First-principles data

r²SCAN ΔSCF on r²SCAN+rVV10 geometries gives a surface Hf atom (bonded to 6 O, and to O of the adsorbate; 3.2 Å below the adsorbate-free surface's top heavy atom) beside intact adsorbed acetic acid on a-HfO2 (6.7 OH/nm²) (areal coverage of 0.84 per square nanometer) (remark: its lab check passed, but had no case like this; one small patch, and a learned potential made the glass; its calibration, in a metal, may not carry over; less sure for a transition metal in a compound) a Hf 4f7/2 core-electron binding energy (CEBE) from the adsorbate-free substrate's vacuum level on a scale anchored to one measured line of 20.91 eV.
r²SCAN ΔSCF on r²SCAN+rVV10 geometries gives a Hf atom (in C9H17HfN2; bonded to 2 N and 5 C, and to O of the surface) of the adsorbed product of the step O-H* + HfCp(NMe2)3 → O-Hf(C5H5)(NMe2)2* + HNMe2 on silanol-terminated SiO2 (α-cristobalite, (101) face) with 4.9 single ≡Si–OH sites per nm² (areal coverage of 0.61 per square nanometer) (remark: its lab check passed, but had no case like this; its calibration, in a metal, may not carry over; the product may have lower forms; less sure for a transition metal in a compound) a Hf 4f7/2 core-electron binding energy (CEBE) from the adsorbate-free substrate's vacuum level on a scale anchored to one measured line of 21.33 eV.